First-principles data

* (100) Bi2Te2Se surface [P21/m], slab thickness = 12.3 Å: PET-MAD-S 1.6 (machine-learned potential) E_surf 0.13 J/m²
* NaTaOCl4 [C2/m], 2D sheet, number of layers: 1: optB88-vdW heat of formation -2.07 eV atom⁻¹
* schreibersite (Fe2NiP), (100)-oriented surface, slab thickness = 8.9 Å: PBEsol electron work function 4.62 eV
* (10-10) iron diboride surface [P63/mmc], slab thickness = 4.8 Å: PBEsol+SOC density of states N(E) averaged over approximately E_F ± 0.2 eV 0.433 states/eV per atom, largest local magnetic moment (spin contribution) 0.886 μB, maximum on-site orbital magnetic moment (absolute value) 0.048 μB
* Hf6CuZn5 [Immm], (001) surface, 20.7 Å film: r2SCAN E_surf 1.91 J/m²
* CaIrGaSn [Cmc21]: r2SCAN+SOC calculated energy gap 0.00 eV
* Ti5Mn4Co [P4/mmm]: PBEsol density of states N(E) averaged over approximately E_F ± 0.4 eV 0.996 states/eV per atom, spin polarisation near the Fermi level -24.30 %, largest local magnetic moment (spin contribution) 0.842 μB
* Al7P4As3 [Cm], neutral Al monovacancy (V_Al) (site 4 of 7), supercell of 42 atoms: PBEsol (remark: doubtful: the moment doesn't fit the electron count, so bands are partly filled on this k-mesh) net spin magnetization integrated over the cell 1.475 μB, largest local magnetic moment (spin contribution) 0.241 μB
* V2MoAu [P4/mmm], (110) surface, 6.6 Å film: HSE06 (remark: doubtful: it includes the strain energy of another functional's geometry) E_surf 2.19 J/m²
* lithium hexafluorostannate [P42/mnm], neutral interstitial H (H_i), 36-atom cell, μ_i = μ_i(pure element): SG4 (remark: doubtful: it includes the strain energy of another functional's geometry) defect formation enthalpy ΔH_f 1.68 eV
* (010) Ca2YAu3 surface [Cmmm], slab thickness = 22.8 Å: PBEsol density of states N(E) averaged over approximately E_F ± 0.2 eV 0.629 states/eV per atom
* Fe6CoPd [R-3m]: r2SCAN density of states N(E) averaged over approximately E_F ± 0.4 eV 0.506 states/eV per atom, spin polarisation near the Fermi level -47.27 %, largest local magnetic moment (spin contribution) 3.089 μB
* (100) KAgInCl6 surface [C2], slab thickness = 6.9 Å: HSE06 calculated energy gap 0.00 eV
* chalcopyrite copper gallium telluride [I-42d], Zn dopant on a Ga site (Zn_Ga), 1 of 8 replaced: PBEsol+D3 (remark: doubtful: it includes the strain energy of another functional's geometry) ΔE_sub 0.46 eV
* MgSc4ZnO8 [R3m], neutral Sc monovacancy (V_Sc) (6-fold site), 28-atom cell, μ_i = μ_i(pure element): r2SCAN defect formation enthalpy ΔH_f 13.52 eV
* Co7Ni2 [P-31m], neutral Ni monovacancy (V_Ni), Ni-rich case, periodic cell with 27 atoms: PBEsol defect formation enthalpy ΔH_f 2.00 eV